First-principles data

Calculations on Li on Mg's site next to N on O's site in MgO (Fm-3m) (charge +3, spin 1/2, about Cs symmetry, nucleus: Mg with 6 O at 1.97 to 2.15 Å and 1 N at 2.46 Å, 2.46 Å from the atom with the most spin) with HSE06 (remark: the isotropic part lacks core polarization) yield a ²⁵Mg isotropic hyperfine coupling constant of -1.82 MHz and an anisotropic ²⁵Mg hyperfine coupling constant b (A∥ = a + 2b) of -0.38 MHz.
With DD-PBE0 on HSE06 geometries, we obtain for Hf on Al's site next to Mg on Al's site in alpha-Al2O3 (R-3c) (charge +1, spin 1/2, about C1 symmetry, nucleus: Mg with 6 O at 1.89 to 2.36 Å, part of the defect, 2.36 Å from the atom with the most spin) (remark: the isotropic part lacks core polarization) a ²⁵Mg isotropic hyperfine coupling constant of 2.06 MHz and an anisotropic ²⁵Mg hyperfine coupling constant b (A∥ = a + 2b) of -0.43 MHz.
Calculations on a Mg-for-B substitution complexed with an O-for-N substitution in h-BN (P6$_{3}$/mmc, no. 194) (at the measured lattice, charge -1, spin 1/2, about Cs symmetry, nucleus: Mg with 3 N at 1.92 to 2.29 Å and 1 O at 2.01 Å, part of the defect, 2.39 Å from the atom with the most spin) with PBEsol on HSE06 geometries (remark: the isotropic part lacks core polarization) yield a ²⁵Mg isotropic hyperfine coupling constant of -47.4 MHz and an anisotropic ²⁵Mg hyperfine coupling constant b (A∥ = a + 2b) of -3.57 MHz.
Calculations on Mg on Hf's site next to Sn on Hf's site in monoclinic HfO2 (P21/c) (charge -1, spin 1/2, about C1 symmetry, nucleus: Mg with 6 O at 2.01 to 2.25 Å, part of the defect, 2.17 Å from the atom with the most spin) with PBEsol on HSE06 geometries (remark: this charge is never the stable one; the isotropic part lacks core polarization) yield a ²⁵Mg isotropic hyperfine coupling constant of 1.97 MHz and an anisotropic ²⁵Mg hyperfine coupling constant b (A∥ = a + 2b) of -0.16 MHz.
With DD-PBE0 on HSE06 geometries, we obtain for a Mg-for-Si substitution complexed with Si on the C site in 4H-SiC (P6$_{3}$mc, no. 186) (4H polytype, charge +1, spin 1/2, on the hexagonal site of Si and the quasi-cubic site of C, about Cs symmetry, nucleus: Mg with 6 C at 1.97 to 2.59 Å and 5 Si at 2.32 to 2.54 Å, part of the defect, 2.46 Å from the atom with the most spin) (remark: this charge is never the stable one; the isotropic part lacks core polarization) a ²⁵Mg isotropic hyperfine coupling constant of 0.96 MHz and an anisotropic ²⁵Mg hyperfine coupling constant b (A∥ = a + 2b) of -0.29 MHz.